Simulation summary

Crystal  Space group  Functional  Result
TiGdNaGeO6  Pc  r2SCAN+U  mass density 6.17 g/cm^3; formation energy with respect to competing phases 37 meV per atom
ZnAu5Pr  P42/mmc  r2SCAN  mass density 14.57 g/cm^3; total DOS at the Fermi energy 0.362 per eV per atom
CsCu2VSe4  Pma2  r2SCAN  mass density 4.36 g/cm^3; formation energy with respect to competing phases 20 meV per atom; energy of cohesion 3.75 eV atom⁻¹
RuSc3C4  Immm  r2SCAN  mass density 5.11 g/cm^3; formation energy with respect to competing phases -90 meV per atom; total DOS at the Fermi energy 0.32 per eV per atom
UB  C2/m  r2SCAN  mass density 15.69 g/cm^3; energy of cohesion 6.22 eV atom⁻¹; total DOS at the Fermi energy 0.853 per eV per atom
CuLi5O3  C2/m  r2SCAN  mass density 3.07 g/cm^3; formation energy with respect to competing phases 27 meV per atom; energy of cohesion 3.98 eV atom⁻¹
CoLiGe  P4/nmm  r2SCAN  mass density 5.25 g/cm^3; formation energy with respect to competing phases -2 meV per atom; energy of cohesion 3.62 eV atom⁻¹; total DOS at the Fermi energy 0.28 per eV per atom
TiLaO3  R-3c  r2SCAN+U  mass density 6.23 g/cm^3; formation energy with respect to competing phases 11 meV per atom